We ran PBEsol on AlCoIrNi (Pmmm, #47) and found that its Poisson's ratio from the Hill-averaged bulk and shear moduli is 0.319, its aggregate compressional wave velocity VP is 5.355 km s⁻¹, its transverse elastic wave velocity in the polycrystal is 2.759 km s⁻¹ and its Debye temperature from elastic constants is 401.9 K.

We ran LDA on TiMnRhSi (F-43m, #216) and found that its Poisson's ratio from the Hill-averaged bulk and shear moduli is 0.292, its aggregate compressional wave velocity VP is 7.299 km s⁻¹, its transverse elastic wave velocity in the polycrystal is 3.957 km s⁻¹ and its Debye temperature from elastic constants is 571.8 K.

When antiperovskite La3InN (Pm-3m) is calculated with r²SCAN, the Poisson's ratio from the Hill-averaged bulk and shear moduli is 0.231, the aggregate compressional wave velocity VP is 4.423 km s⁻¹, the transverse elastic wave velocity in the polycrystal is 2.615 km s⁻¹ and the Debye temperature from elastic constants is 287.1 K.

We ran PBEsol on TiMoAgAl (Pmmm, #47) and found that its Poisson's ratio from the Hill-averaged bulk and shear moduli is 0.322, its aggregate compressional wave velocity VP is 5.768 km s⁻¹, its transverse elastic wave velocity in the polycrystal is 2.956 km s⁻¹ and its Debye temperature from elastic constants is 396.7 K.

We ran PBEsol on Ba2TlVO6 (Fm-3m, #225) and found that its Poisson's ratio from the Hill-averaged bulk and shear moduli is 0.298, its aggregate compressional wave velocity VP is 5.438 km s⁻¹, its transverse elastic wave velocity in the polycrystal is 2.915 km s⁻¹ and its Debye temperature from elastic constants is 404.3 K.

When Au2SbSn (Pm, #6) is calculated with PBEsol, the Poisson's ratio from the Hill-averaged bulk and shear moduli is 0.396, the aggregate compressional wave velocity VP is 3.217 km s⁻¹, the transverse elastic wave velocity in the polycrystal is 1.333 km s⁻¹ and the Debye temperature from elastic constants is 160.9 K.

When KLiSO4 (F-43m) is calculated with PBEsol, the Poisson's ratio from the Hill-averaged bulk and shear moduli is 0.424.

We ran PBEsol on TaAg2In (P2/m) and found that its Poisson's ratio from the Hill-averaged bulk and shear moduli is 0.388, its aggregate compressional wave velocity VP is 3.806 km s⁻¹, its transverse elastic wave velocity in the polycrystal is 1.631 km s⁻¹ and its Debye temperature from elastic constants is 209.1 K.